Calculated properties

slab model of the monoclinic HfO2 (-111) surface (P21/c, free-standing, 6 cation layers), bare, doped with 1 Y for Hf and 1 interstitial H per 44 Å² cell, dopants in the outermost cation layer by r2SCAN+rVV10 (remark: not checked against measurements) => solution energy (taking up bixbyite Y2O3 and H2O and giving off monoclinic HfO2) -1.846 eV per Y, Δ(E_vac,near − E_vac,far) on doping (faces near to and far from the dopants) -0.99 eV
interstitial H near the interface of nitrided SiO2 on 4H-SiC(11-20), 5.5 Å into the amorphous SiO2 from interface 1, bonded to 1 O at charge +1, bonded to 1 Si at charge -1, Fermi level at the VBM of 4H-SiC, against H2 molecules by HSE (remark: one site in one model; its depth differs with its charge; not checked against measurements) => E_f (q = +1) -0.31 eV, E_f (q = -1) 3.57 eV
the reaction Ti(CH3)Cp2* → TiCp2* + CH3* on Si-terminated C54-TiSi2(111) by harmonic transition-state theory on optB88-vdW//rev-vdW-DF2 (remark: the same calculation in rev-vdW-DF2 missed its lab check on barriers; no saddle, as the path falls straight to the products) => log10 of the forward rate constant in s⁻¹ at 200 °C 8.5, log10 of the forward rate constant in s⁻¹ at 300 °C 9.1, log10 of the forward rate constant in s⁻¹ at 400 °C 9.5, log₁₀(k_−1/s⁻¹), reverse step, per site with θ = 1 for each reacting adsorbate, T = 300 °C 7.7
gas-phase electron-impact dissociative ionization AlH(PH3) + e⁻ → H⁺ + Al(PH3) + 2e⁻ by PBE0-D3(BJ)//ωB97X-D3(BJ) (remark: not checked against measurements) => thermochemical threshold Eth(0 K) 16.43 eV
Rh_2 cluster adsorbed on Rh(111), putative global minimum, unreacted with the surface by r2SCAN+rVV10 (remark: this method missed its lab check; the slab's magnetism may be an artefact; a cluster changed between flat and heaped in this method) => per-atom dissociation energy of the supported cluster into isolated adatoms 0.32 eV, energy cost of splitting off one atom as an isolated adatom 0.65 eV, E_form per atom (vs. bulk metal) 1.30 eV, Eb/n relative to isolated gas-phase atoms (positive = bound) 4.49 eV
amorphous HfO2 at 6.7 OH per nm² with surface O-MoO2Cl* formed via O-H* + MoO2Cl2 → O-MoO2Cl* + HCl, H2 adsorbed, slab cell with a surface area of 1.19 nm² by transition-state theory on rev-vdW-DF2//r2SCAN+rVV10 (remark: not checked against measurements; one patch of a glass that a learned potential made) => molecular desorption activation energy from the local Arrhenius slope at 250 °C 0.00 eV, 150 °C rate constant for desorption as the intact molecule, as log10(k/s⁻¹) 12.7, 250 °C rate constant for desorption as the intact molecule, as log10(k/s⁻¹) 12.7, 350 °C rate constant for desorption as the intact molecule, as log10(k/s⁻¹) 12.7, 450 °C rate constant for desorption as the intact molecule, as log10(k/s⁻¹) 12.7
InGaZnO4 in the amorphous phase, O atom (bonded to 3 In; 2.62 Å from the defect) at interstitial H (charge +1; as a hydroxyl; nearest metals Ga at 2.5 Å, In at 2.7 Å, In at 2.8 Å, Ga at 3.1 Å and In at 3.1 Å) by r²SCAN (remark: such values missed their lab check; a learned potential made the glass) => C_Q(¹⁷O) 5.09 MHz, asymmetry parameter of the nuclear quadrupole interaction 0.48
CrBr2 + O⁻ channel of DEA to gaseous CrOBr2 by r2SCAN-D4//ωB97X-D3(BJ) (remark: not checked against measurements) => thermochemical threshold Eth(0 K) 3.72 eV
ordered Hf0.5Zr0.5O2 (Cmmm), point defect B_Zr by DD-RSH-CAM (remark: this method missed its lab check) => transition level ε(0/+3) measured from the VBM 1.83 eV, transition level ε(0/+3) measured down from the CBM 4.62 eV, transition level ε(−1/0) measured from the VBM 1.90 eV, transition level ε(−1/0) measured down from the CBM 4.56 eV
SiO2(0001) (α-quartz, initially bare, Si-O-Si terminated) after O → 2 F substitution at 4.9 sites/nm², removal of one surface atom as SiF4(g), A = 1.44 nm² per surface cell by r2SCAN+rVV10 (remark: not checked against measurements; a rebuilt layer, which a real surface needn't reach; an upper bound) => energy of removal at the most favourable site found, using surface ligands where any are needed 6.14 eV
Ga + Pd system (two neutral atoms in free space), most stable electronic state found by scalar-relativistic r2SCAN => energy difference ΔE between the second-lowest and lowest electronic configurations found at a separation of 0.4 Å 0.95 eV, energy difference ΔE between the second-lowest and lowest electronic configurations found at a separation of 0.5 Å 0.38 eV, energy difference ΔE between the second-lowest and lowest electronic configurations found at a separation of 0.7 Å 0.85 eV, energy difference ΔE between the second-lowest and lowest electronic configurations found at a separation of 0.8 Å 0.12 eV, energy difference ΔE between the second-lowest and lowest electronic configurations found at a separation of 0.9 Å 0.36 eV, energy difference ΔE between the second-lowest and lowest electronic configurations found at a separation of 1 Å 0.14 eV
amorphous oxide with a metal composition of In:Ga:Zn = 3:1:1, Zn atom (bonded to 4 O; 3.91 Å from the defect) at an O vacancy (charge 0; the missing O was bonded to 2 In and 1 Zn; nearest metals In at 2.0 Å, Zn at 2.1 Å, In at 2.6 Å, In at 2.7 Å and Ga at 3.4 Å) by HSE06 on r2SCAN geometries (remark: such values missed their lab check; a learned potential made the glass; it may ionize in a larger cell) => C_Q(⁶⁷Zn) 16.5 MHz
gas-phase reaction SiH3(OPh) → SiH2 + phenol by PBE0-D3(BJ) (remark: not checked against measurements) => ΔH‡ (298 K), one step 312.7 kJ/mol, STS − S_reactants at 298 K and 1 bar, single step 9 J/(mol K)
reaction Co(iPr-amd)2* + H* → Co(iPr-amd)* + HiPr-amd* on Co/Si-terminated CoSi(100), HiPr-amd: N,N'-diisopropylacetamidine, iPr-amd: N,N'-diisopropylacetamidinate by harmonic transition-state theory on r2SCAN+rVV10//rev-vdW-DF2 (remark: the same calculation in rev-vdW-DF2 missed its lab check on barriers; the energy of spin polarization is rev-vdW-DF2's; close to its periodic image, so may depend on the cell's size; the barrier may be far too high, as the path may not begin at the reactant's lowest pose; the slab's lower magnetic state isn't used) => log10 of the forward reaction rate per site in s⁻¹ at unit coverages and 200 °C -0.8, log10 of the forward reaction rate per site in s⁻¹ at unit coverages and 300 °C 1.6, log10 of the forward reaction rate per site in s⁻¹ at unit coverages and 400 °C 3.3, log₁₀(k_−1/s⁻¹), reverse step, per site with θ = 1 for each reacting adsorbate, T = 300 °C -3.3
Al (Fm-3m), free-standing 2.1 nm diameter [111] nanowire, 151 atoms per repeat by r²SCAN => N_broken/N_bulk for bonds no longer than 3.38 Å in the ideal cut 13 %, undercoordinated atom fraction (as cut, before relaxation) 44 %
O vacancy in the near-interface region of crystalline monoclinic HfO2(001) on amorphous SiO2, interface 1, 0.2 Å deep in the monoclinic HfO2 by r²SCAN (remark: one site in one model; the defect moves or rebonds away from this site; the same calculation in HSE06 missed its lab check) => defect level (+2/0) measured from the valence band edge of monoclinic HfO2 3.39 eV
gaseous Cu(allyl) by PBE0-D3(BJ) => shortest Cu-C distance, centre to ligand 1.901 Å, upper end of the range of central Cu to ligand C distances 3.721 Å, intrinsic atomic orbital partial charge on the central copper 0.33 e, Bader partial charge on the Cu centre 0.24 e
Cl-covered Ru(0001) (6.0 Cl atoms per nm² on the terrace), etch step *RuO3 + *Cl → RuO3Cl(g) (the Ru is an adatom, and takes Cl from the terrace), A = 1.01 nm² per surface cell by RPBE//r2SCAN+rVV10 (remark: not checked against measurements; a higher saddle may lie on the way; the product is barely a minimum; the saddle may be that of another motion) => reverse activation barrier relative to the adsorbed products 0.00 eV
gas-phase dissociative electron attachment e⁻ + ZrCl3(NEtMe) → ZrCl2(NEtMe) + Cl⁻ by r2SCAN-D4//ωB97X-D3(BJ) (remark: not checked against measurements) => thermochemical threshold Eth(0 K) 1.47 eV
Cl-terminated Si(001)-(2×1), reaction SiH4(g) + Cl* → SiH3* + HCl(g) (exchange with a surface group; the two bonds swap partners) at a surface Ge atom next to Ge, lateral cell area of 2.36 nm² by r2SCAN+rVV10 (remark: other bonds change too) => new Si-Ge bond length in the product 2.39 Å
amorphous Ga-Zn oxide (Ga:Zn = 2:1), Ga atom (bonded to 5 O; 3.59 Å from the defect) at an O vacancy holding one H (charge +1; as H on metal; the missing O was bonded to 2 Ga and 1 Zn; nearest metals Ga at 1.8 Å, Zn at 2.2 Å, Ga at 2.8 Å, Ga at 3.1 Å and Ga at 3.3 Å) by r²SCAN (remark: such values missed their lab check; a learned potential made the glass) => C_Q(⁷¹Ga) 10.8 MHz, asymmetry parameter of the nuclear quadrupole interaction 0.84
borophosphosilicate glass with a 3:2:14 molar ratio of boron to phosphorus to silicon (model composition Si28B6P4O75), one triplet O2 molecule, at one cell's bottleneck, in a ring of 5 Si, 1 B, 1 P and 7 O atoms, centred 2.21 Å from the nearest atom of the undisturbed glass, closest contact O to B 2.46 Å by rev-vdW-DF2 on r2SCAN+rVV10 geometries (remark: not checked against measurements; the glass is a bond-switching model; the search can miss sites where the gas takes an electron or reacts) => activation energy for permeation, from the gas phase to the top of the easiest path through the glass 0.51 eV, energy barrier for diffusion along the easiest path through the glass (highest point minus lowest-energy site) 0.74 eV
V_OH defect (one H inside an O vacancy) in a-In-Ga-Zn-O with In:Ga:Zn = 4:2:3, EF − E_CBM = 0, vs. ½O2 and ½H2 by HISS (remark: a learned potential made the glass; not checked against measurements) => SD of E_form over sites (charge state +1) 0.33 eV
diamond cubic Si (Fd-3m), C on Si's site next to S on Si's site, charge +1, spin 1/2, about C3v symmetry, nucleus: Si with 4 Si at 2.34 to 2.41 Å, 3.75 Å from the atom with the most spin, mean of 6 alike by HSE (remark: sensitive to the k-mesh; the isotropic part lacks core polarization) => weakest principal silicon-29 hyperfine coupling -8.59 MHz, ²⁹Si principal hyperfine coupling constant (intermediate in magnitude) -9.11 MHz, largest-magnitude principal value of the ²⁹Si hyperfine tensor -13.4 MHz